| Compound | Symmetry | Case | Functional | Remark | Mean distance from W to its 3 nearest neighbours [Å] |
|---|---|---|---|---|---|
| MoWO6 | P3 | 2 + 2 superlattice | hybrid DFT (HSE06) | doubtful: two programs disagree under PBEsol | 1.779 |